Simulation summary

Formula, Symmetry, Case, Theory, Remark, Result
SnGeSe2, Pmc21, -4.5% uniaxial strain along [100], DFT-LDA, -, E_strain 10.16 meV/atom; uniaxial stress (tension positive) -3.079 GPa
Bi2 Cl1 O4 Y1, P4/mmm, +1.5% isotropic strain within the (110) plane, DFT-LDA, -, E_strain 4.169 meV/atom; average in-plane stress (σ_xx + σ_yy)/2 (tensile > 0) 2.695 GPa
La1 Li1 O7 V2, I-4m2, "+3% strain along [110], no Poisson relaxation", PET-OMat-S (machine-learned potential), -, E_strain 7.594 meV/atom; uniaxial stress (tension positive) 6.369 GPa
Bi6Te5Se, P3m1, -1% biaxial strain in the (0001) plane, PBE+D3(BJ), -, E_strain 1.364 meV/atom; average in-plane stress (σ_xx + σ_yy)/2 (tensile > 0) -0.670 GPa
PtNiO4, C2/m, "-3% biaxial strain in the (100) plane, other dimensions held", PBE+D3(BJ), -, E_strain 27.24 meV/atom; average in-plane stress (σ_xx + σ_yy)/2 (tensile > 0) -13.25 GPa
Ge3 Ru4 Si1, R3, "under biaxial strain of -2.25% in the (0001) plane, other dimensions fixed", DFT (PBEsol), -, E_strain 24.05 meV/atom; average in-plane stress (σ_xx + σ_yy)/2 (tensile > 0) -12.60 GPa
Al1 N6 Sc3 Y2, P3m1, +1.5% isotropic strain within the (0001) plane, PET-OMat-S (machine-learned potential), -, E_strain 7.027 meV/atom; average in-plane stress (σ_xx + σ_yy)/2 (tensile > 0) 6.080 GPa
SiGe, R3m, "+2.4% biaxial strain in the (0001) plane, other dimensions held", DFT (PBEsol), -, E_strain 15.03 meV/atom; average in-plane stress (σ_xx + σ_yy)/2 (tensile > 0) 4.453 GPa
YRu3Si2, P6/mmm, -0.5% biaxial strain in the (11-20) plane, MACE-MPA-0 (machine-learned potential), -, E_strain 0.669 meV/atom; average in-plane stress (σ_xx + σ_yy)/2 (tensile > 0) -1.322 GPa
Ga4N2PAs, I-42m, +2% biaxial strain in the (110) plane, PET-MAD-S 1.6 (machine-learned potential), -, E_strain 9.074 meV/atom; average in-plane stress (σ_xx + σ_yy)/2 (tensile > 0) 4.355 GPa
potassium yttrium tetrafluoride, R-3m, uniaxially strained by -1.2% along [11-20], PET-MAD-S 1.6 (machine-learned potential), -, E_strain 0.586 meV/atom; uniaxial stress (tension positive) -1.008 GPa
NbAs, I41md, +1% biaxial strain in the (001) plane, WC, -, E_strain 3.415 meV/atom; average in-plane stress (σ_xx + σ_yy)/2 (tensile > 0) 3.175 GPa
Hf1 O8 Ti2 Zr1, C2/m, uniaxially strained by -2.25% along [001], CHGNet 0.3.0 (machine-learned potential), -, E_strain 2.399 meV/atom; uniaxial stress (tension positive) -2.737 GPa
C2 Sc1 V1, R-3m, "under biaxial strain of +1.5% in the (0001) plane, other dimensions fixed", PET-MAD-S 1.6 (machine-learned potential), -, E_strain 7.807 meV/atom; average in-plane stress (σ_xx + σ_yy)/2 (tensile > 0) 7.729 GPa
CoCu, P63/mmc, +1.6% uniaxial strain along [1-100], MACE-MPA-0 (machine-learned potential), -, E_strain 1.776 meV/atom; uniaxial stress (tension positive) 3.149 GPa
Bi2 K1 Li1 O6, R32, "-3% strain along [1-100], no Poisson relaxation", DFT-LDA, -, E_strain -20.23 meV/atom; uniaxial stress (tension positive) -2.942 GPa
Ti2CO2, I-4m2, -1.2% biaxial strain in the (110) plane, PBE+D3(BJ), -, E_strain 1.278 meV/atom; average in-plane stress (σ_xx + σ_yy)/2 (tensile > 0) -1.198 GPa
Si2GeO6, C222, +2% biaxial strain in the (001) plane, DFT (PBE), -, E_strain 4.054 meV/atom; average in-plane stress (σ_xx + σ_yy)/2 (tensile > 0) 2.332 GPa
zinc-blende mercuric selenide, F-43m, "under biaxial strain of +4.5% in the (001) plane, other dimensions fixed", DFT (PBE), -, E_strain 30.90 meV/atom; average in-plane stress (σ_xx + σ_yy)/2 (tensile > 0) 3.207 GPa
Al7 Ni1, I4/mmm, "under biaxial strain of +3.6% in the (001) plane, other dimensions fixed", DFT (PBEsol), doubtful, E_strain 27.98 meV/atom
In4NPAs2, Pm, +2.4% uniaxial strain along [010], GFN1-xTB (tight binding), -, E_strain 2.588 meV/atom; uniaxial stress (tension positive) 1.372 GPa
AlB2-type hafnium diboride, -, "+3% strain along [0001], no Poisson relaxation", PET-OMat-S (machine-learned potential), -, E_strain 11.31 meV/atom; uniaxial stress (tension positive) 11.69 GPa
B4 Cr3, Immm, +2% isotropic strain within the (001) plane, PET-MAD-S 1.6 (machine-learned potential), -, E_strain 11.01 meV/atom; average in-plane stress (σ_xx + σ_yy)/2 (tensile > 0) 10.92 GPa
Ge2 S5 Sb1 Sc1, -, "freestanding sheet, ε_xx = +2%, other strain components zero, x ∥ shortest lattice vector", CHGNet 0.3.0 (machine-learned potential), -, "E_strain -2.082 meV/atom; σ_2D (uniaxial, tensile positive) 0.608 N/m"
table salt, -, "+3% strain along [111], no Poisson relaxation", PBE+D3, -, E_strain 2.370 meV/atom; uniaxial stress (tension positive) 1.189 GPa
FeSi-type RuGe, -, +1% isotropic strain within the (111) plane, DFT (PBEsol), -, E_strain 3.404 meV/atom; average in-plane stress (σ_xx + σ_yy)/2 (tensile > 0) 3.877 GPa
Pt2Mo-type VNi2, -, uniaxially strained by +1% along [100], MEAM (force field), doubtful: it relaxed to a cell whose proportions differ from the given one's by over 8%, E_strain 0.756 meV/atom; uniaxial stress (tension positive) 1.920 GPa
Al1 Ga1 O6 W1, P-421m, +1% isotropic strain within the (001) plane, SevenNet-0+D3(BJ) (machine-learned potential), -, E_strain 2.099 meV/atom; average in-plane stress (σ_xx + σ_yy)/2 (tensile > 0) 3.215 GPa
C2 Ge1 Si1, P3m1, "under biaxial strain of +2% in the (0001) plane, other dimensions fixed", DFT (PBE), -, E_strain 14.02 meV/atom; average in-plane stress (σ_xx + σ_yy)/2 (tensile > 0) 9.576 GPa
spinel ZnNi2O4, -, "under biaxial strain of +2% in the (111) plane, other dimensions fixed", CHGNet 0.3.0 (machine-learned potential), -, E_strain 3.378 meV/atom; average in-plane stress (σ_xx + σ_yy)/2 (tensile > 0) 4.065 GPa
Al9 Ca1 Pt2, P6/mmm, -2% isotropic strain within the (0001) plane, MACE-MPA-0 (machine-learned potential), -, E_strain 7.691 meV/atom; average in-plane stress (σ_xx + σ_yy)/2 (tensile > 0) -3.472 GPa
Zn4Se3Te, Cm, +2% uniaxial strain along [010], DFT (PBE), -, E_strain 1.993 meV/atom; uniaxial stress (tension positive) 1.329 GPa